Simulation summary

Within DFT (LDA), GaInTe5 in Cmc21, no. 36 (remark: doubtful: it includes the strain energy of another functional's geometry) is found to have an enthalpy of mixing ΔH_mix from the Cc end members In2Te5 and Ga2Te5 of 3.914 meV atom⁻¹.